HSE06 hybrid DFT gives the (110) surface of SrSnO3 [Cmcm] (9.2 Å film) a mean nearest-neighbor separation of 2.104 Å, a height difference between the highest and lowest nuclei in the film of 8.528 Å and a shortest interatomic distance of 1.939 Å.
r²SCAN+D3(BJ) gives an I-for-Se substitution (site 2 of 4) in trigonal Hf1 Se8 Sn2 Zr1 [P-3m1, trigonal] (1 out of 24) (remark: doubtful) a substitution energy of 0.20 eV.
TASK gives the (001) surface plane of monoclinic NaSbS<sub>2</sub> [C2/c, monoclinic] (14.2 Å thick film) an ionization potential (IP) of 4.78 eV.
r²SCAN+rVV10 predicts that an ultrathin sheet of orthorhombic Cl1 O1 Sc1 [Pmmn, orthorhombic] (1L) has a ΔH<sub>f</sub> of -3.31 eV/atom.
r2SCAN meta-GGA gives a neutral vacant S site in tetragonal Cu1 In2 Mn1 S4 [I-42m, tetragonal] (32 atoms per supercell, pure elements as reference) a formation enthalpy of 0.95 eV.
DFT (PBEsol) gives a (100) film of AuIn8Bi2 (about 8 Å thick (on the ordered crystal's own axes), with Sn for the outermost In) a mean nearest-neighbor separation of 2.977 Å, a vertical distance between the top and bottom atoms of 7.134 Å and a distance from a substituent to the closest unsubstituted atom of the slab of 3.107 Å.
PBEsol+D3 gives a neutral In interstitial in triclinic Ga6 In1 P7 [P1, triclinic] (28 atoms per supercell, pure elements as reference) (remark: doubtful: it includes the strain energy of another functional's geometry) a formation enthalpy of 3.70 eV.
rVV10 gives monoclinic Cl2 O2 Pb2 Sr1 [C2/m, monoclinic] a volume per atom of 24.5 Å³/atom.
DFT (PBEsol) predicts that monoclinic Ge1 Si3 Ti2 [C2, monoclinic] has a D(E) averaged from about 0.4 eV below to about 0.4 eV above E<sub>F</sub> of 0.361 states/eV per atom and an enthalpy of mixing ΔH<sub>mix</sub> from the Fddd end members TiSi<sub>2</sub> and TiGe<sub>2</sub> of 16.74 meV atom⁻¹.
DFT (PBEsol) predicts that a neutral H interstitial in Rb2H2SeO2Cl4 [Cmc21] (44-atom cell) has a maximum host-atom displacement of 0.780 Å.
DFT (PBEsol) predicts that a F-for-O substitution (site 1 of 2) in monoclinic Na5 Np1 O6 [C2/m, monoclinic] (1 out of 18) has a total spin magnetic moment of the cell of 1 Bohr magnetons and a largest local magnetic moment (spin contribution) of 0.726 Bohr magnetons.
r²SCAN+rVV10 predicts that an I-for-Se substitution (next to 3 Cd and 1 Zn) in monoclinic Cd3 S5 Se3 Zn5 [Pm, monoclinic] (1 out of 6) has a substitution energy of 1.80 eV.
r2SCAN meta-GGA gives the (100) surface plane of tetragonal Ag1 K1 Se1 [P4/nmm, tetragonal] (17.8 Å thick film) a surface energy σ of 0.39 J m⁻².
r²SCAN+D3(BJ) gives Sc2BiSbTe6 [Pm] a volume per atom of 31.6 Å³/atom.
HSE06 hybrid DFT gives an Al-for-Ni substitution in orthorhombic C2 Ni1 Ti4 [Cmcm, orthorhombic] (1 out of 6) a D(E) averaged from about 0.4 eV below to about 0.4 eV above E<sub>F</sub> of 0.390 states/eV per atom.
HSE06 hybrid DFT gives the (11-20) surface plane of rhombohedral C1 Cr1 Ti1 [R3m, rhombohedral] (8.9 Å thick film) a calculated bandgap energy of 0.00 eV.
DFT (PBEsol) predicts that an O-for-N substitution (site 1 of 3) in monoclinic Al1 Ga3 N3 P1 [Pm, monoclinic] (1 out of 12) has a substitution energy of -1.13 eV.
r2SCAN meta-GGA predicts that a Cd-for-Sc substitution in hexagonal H1 S1 Sc1 [P-6m2, hexagonal] (1 out of 8) has a lattice constant a of 3.533 Å, a length of lattice vector c of 3.544 Å, a mean dopant–neighbour distance over the 3 closest atoms of 2.125 Å and a change in cell volume per atom of 2.452 %.
DFT (PBEsol) gives a slab cut parallel to the (110) plane of Ir1 Mn1 Ta1 Ti1 (~9 Å thick, outermost Ir replaced by Pt) a mean nearest-neighbor separation of 2.553 Å, a vertical distance between the top and bottom atoms of 6.718 Å and a distance from a substituent to the closest unsubstituted atom of the slab of 2.592 Å.
HSE06 hybrid DFT predicts that rhombohedral Cu1 Mn1 Zn3 Zr1 [R3m, rhombohedral] (remark: doubtful: it includes the strain energy of another functional's geometry) has a ΔH<sub>f</sub> of -0.08 eV/atom.
HISS predicts that a Sn-for-Al substitution (next to 6 Al and 6 Cu) in rhombohedral Al4 Cu3 [R-3m, rhombohedral] (25% Sn substitution) has a D(E) averaged from about 0.4 eV below to about 0.4 eV above E<sub>F</sub> of 0.263 states/eV per atom.
MACE-MPA-0 (machine-learned potential) gives a neutral vacant Zr site in tetragonal Rh6 V1 Zr1 [P4/mmm, tetragonal] (32 atoms per supercell, pure elements as reference) a formation enthalpy of 4.69 eV.
MVS gives a neutral vacant F site in trigonal F6 Ga1 Na1 Sr1 [P312, trigonal] (27-atom simulation cell) a total spin magnetic moment of the cell of 1 Bohr magnetons and a largest local magnetic moment (spin contribution) of 0.279 Bohr magnetons.
r2SCAN meta-GGA gives Sn2Ge2SeTe3 [P-1] a volume per atom of 28.5 Å³/atom.
r²SCAN+SOC gives a neutral vacant Hf site (3-fold site) in monoclinic Hf4 N2 Zn1 [P2<sub>1</sub>/m, monoclinic] (28-atom simulation cell) a D(E) averaged from about 0.4 eV below to about 0.4 eV above E<sub>F</sub> of 0.373 states/eV per atom.
r²SCAN+rVV10 gives a Cd-for-Bi substitution (site 1 of 2) in rhombohedral Bi2 Ge1 Mn1 S6 [R3, rhombohedral] (1 out of 6) (remark: not the ground state; doubtful: the moment doesn't fit the electron count, so bands are partly filled on this k-mesh) a total spin magnetic moment of the cell of 10.41 Bohr magnetons and a largest local magnetic moment (spin contribution) of 4.129 Bohr magnetons.
rev-vdW-DF2 predicts that monoclinic Br2 I1 Ir1 [C2, monoclinic] (remark: doubtful: it includes the strain energy of another functional's geometry) has an enthalpy of mixing ΔH<sub>mix</sub> from the C2/m end members IrI<sub>3</sub> and IrBr<sub>3</sub> of 9.196 meV atom⁻¹.
HISS predicts that a slab cut parallel to the (101) plane of Ir1 Nb1 (~9 Å thick, outermost Nb replaced by Ta) has a work function Φ of 4.86 eV.
r2SCAN meta-GGA gives tetragonal Ag4 Te4 Ti1 [I-42m, tetragonal] a volume per atom of 29.4 Å³/atom.
optPBE-vdW gives tetragonal Al4 Pd5 Ta1 [P4/mmm, tetragonal] (remark: doubtful: it includes the strain energy of another functional's geometry) a ΔH<sub>f</sub> of -0.71 eV/atom.
r²SCAN+D3(BJ)-ATM predicts that the (11-20) surface of In2AlNAs2 [P3m1] (3.9 Å film) has an ionization potential (IP) of 5.60 eV.
r²SCAN+SOC gives the (100) surface plane of monoclinic Pt1 Sr2 Zn1 [P2<sub>1</sub>/m, monoclinic] (5.8 Å thick film) a D(E) averaged from about 0.2 eV below to about 0.2 eV above E<sub>F</sub> of 0.550 states/eV per atom.